Compound & System & Method & Length of the Ge–Ge bond to the leaving group [Å] & Imaginary frequency magnitude [cm-1] \\
\hline
second transition state in the aqueous oxidation of the Ge-Ge bond of GeH(OH)2-GeH3 (a cluster model of germanium) by H2O2 with NH3 & 3 further explicit waters, etchant at 1 mol/L, its parts already together, multistep oxidation; at this point: Ge-O forms, Ge-Ge breaks, O-O breaks and H transfer & B3LYP-D4/C-PCM & 2.613 & 495 \\